crystal; case; functional; remark; result
CH3CH2C(O)CHCHCHCH* → CH3CHC(O)CHCHCHCH* + H* on Rh(111); -; harmonic transition-state theory on optB88-vdW//rev-vdW-DF2; the same calculation in rev-vdW-DF2 missed its lab check on barriers; "log10(kf/s⁻¹) at 200 °C 9.4; log10(kf/s⁻¹) at 300 °C 10.0; log10(kf/s⁻¹) at 400 °C 10.4; log10 of the backward rate constant in site⁻¹ s⁻¹ at 300 °C and unit coverages 6.4"
CHNH(ads) → CH(ads) + NH(ads) on Mo(110); -; harmonic transition-state theory on optB88-vdW//rev-vdW-DF2; the same calculation in rev-vdW-DF2 missed its lab check on barriers; "log10(kf/s⁻¹) at 200 °C 6.8; log10(kf/s⁻¹) at 300 °C 7.9; log10(kf/s⁻¹) at 400 °C 8.7; log10 of the backward rate constant in site⁻¹ s⁻¹ at 300 °C and unit coverages -3.0"
the reaction SiH* → H* + Si* on Si-terminated CoSi2(111); -; harmonic transition-state theory on RPBE//rev-vdW-DF2; -; "log10(kf/s⁻¹) at 200 °C 3.7; log10(kf/s⁻¹) at 300 °C 5.4; log10(kf/s⁻¹) at 400 °C 6.6; log10 of the backward rate constant in site⁻¹ s⁻¹ at 300 °C and unit coverages 6.0"
elementary step CCHC(C)CH(C)O* + * → CCHC(C)CHO* + C* on Ru(10-11); -; harmonic transition-state theory on RPBE//rev-vdW-DF2; -; "log10(kf/s⁻¹) at 200 °C 9.0; log10(kf/s⁻¹) at 300 °C 9.8; log10(kf/s⁻¹) at 400 °C 10.4; log10 of the backward rate constant in site⁻¹ s⁻¹ at 300 °C and unit coverages -1.6"
the reaction SiBr2CH3* → CH3* + SiBr2* on Si-terminated TiSi(210) (axes b < c < a); -; harmonic transition-state theory on optB88-vdW//rev-vdW-DF2; the same calculation in rev-vdW-DF2 missed its lab check on barriers; "log10(kf/s⁻¹) at 200 °C -1.5; log10(kf/s⁻¹) at 300 °C 1.0; log10(kf/s⁻¹) at 400 °C 2.8; log10 of the backward rate constant in site⁻¹ s⁻¹ at 300 °C and unit coverages 7.3"
reaction Me-amd* → CH3NC(CH3)NCH2* + H* on Ni(111); Me-amd: N,N'-dimethylacetamidinate; harmonic transition-state theory on RPBE//rev-vdW-DF2; -; "log10(kf/s⁻¹) at 200 °C 7.3; log10(kf/s⁻¹) at 300 °C 8.3; log10(kf/s⁻¹) at 400 °C 9.1; log10 of the backward rate constant in site⁻¹ s⁻¹ at 300 °C and unit coverages 7.0"
loss of one ligand from Cu(acac)2* to give Cu(acac)* + acac* on Cu(111); acac: acetylacetonate; harmonic transition-state theory on r2SCAN+rVV10//rev-vdW-DF2; the same calculation in rev-vdW-DF2 missed its lab check on barriers; "log10(kf/s⁻¹) at 200 °C 11.4; log10(kf/s⁻¹) at 300 °C 11.7; log10(kf/s⁻¹) at 400 °C 11.8; log10 of the backward rate constant in site⁻¹ s⁻¹ at 300 °C and unit coverages 11.0; log10 of the reaction probability per incident gas molecule at 300 °C 0.0"
SiH(CH3)2(ads) → SiHCH3(ads) + CH3(ads) on Ir(111); -; harmonic transition-state theory on rev-vdW-DF2; "this method missed its lab check on barriers; the path may rise further; only an estimate, as no saddle converged; a reactant or product has no intact minimum; further bonds break past the saddle"; "log10(kf/s⁻¹) at 200 °C 10.9; log10(kf/s⁻¹) at 300 °C 11.1; log10(kf/s⁻¹) at 400 °C 11.2"
the reaction SiI3CH2CHCH2* → CH2CHCH2* + SiI3* on Si-terminated NiSi2(111); -; harmonic transition-state theory on optB88-vdW//rev-vdW-DF2; "the same calculation in rev-vdW-DF2 missed its lab check on barriers; only an estimate, as no saddle converged"; "log10(kf/s⁻¹) at 200 °C 3.5; log10(kf/s⁻¹) at 300 °C 5.5; log10(kf/s⁻¹) at 400 °C 6.8; log10 of the backward rate constant in site⁻¹ s⁻¹ at 300 °C and unit coverages -0.8; log10 of the reaction probability per incident gas molecule at 300 °C -2.5"
the reaction AlHI* → AlI* + H* on Al-terminated Al3Ti(110); -; harmonic transition-state theory on optB88-vdW//rev-vdW-DF2; the same calculation in rev-vdW-DF2 missed its lab check on barriers; "log10(kf/s⁻¹) at 200 °C 9.6; log10(kf/s⁻¹) at 300 °C 10.3; log10(kf/s⁻¹) at 400 °C 10.8; log10 of the backward rate constant in site⁻¹ s⁻¹ at 300 °C and unit coverages 11.0"
transfer of SiCl2 from adsorbed cyclo[CH(SiCl2)CHCHCHCH] to the Si-terminated (112) face of tetragonal MoSi2 to leave adsorbed Cp; -; harmonic transition-state theory on r2SCAN+rVV10//rev-vdW-DF2; "the same calculation in rev-vdW-DF2 missed its lab check on barriers; the surface itself rearranges"; "log10(kf/s⁻¹) at 200 °C -0.3; log10(kf/s⁻¹) at 300 °C 2.2; log10(kf/s⁻¹) at 400 °C 4.0; log10 of the backward rate constant in site⁻¹ s⁻¹ at 300 °C and unit coverages 6.4"
OSiO_ads → SiO_ads + O_ads on aluminum-terminated RuAl(100); -; harmonic transition-state theory on r2SCAN+rVV10//rev-vdW-DF2; the same calculation in rev-vdW-DF2 missed its lab check on barriers; "log10(kf/s⁻¹) at 200 °C -3.8; log10(kf/s⁻¹) at 300 °C -1.0; log10(kf/s⁻¹) at 400 °C 1.0; log10 of the backward rate constant in site⁻¹ s⁻¹ at 300 °C and unit coverages 8.8"